According to LDA, C₅FeS₅ (C2/c) (P = 2 GPa) has a directionally averaged hole effective mass (harmonic mean) of 1.694 m0.